Simulation summary

Within PBEsol ΔSCF on r2SCAN+rVV10 geometries, a surface Ru atom (bonded to H and 9 Ru; 1.2 Å below the adsorbate-free surface's top heavy atom; one of 2 alike) beside intact adsorbed 3-hexyne on O-precovered Ru(0001) (0.25 ML, hcp sites, 2×2) (adsorption density 0.99 nm⁻²) (remark: its lab check passed, but had no case like this) is found to have a Ru 3d5/2 binding energy (referenced to the Fermi level, calibrated to one measured line) of 279.59 eV and a ΔE<sub>B</sub>(Ru 3d5/2) relative to the substrate line of -0.40 eV.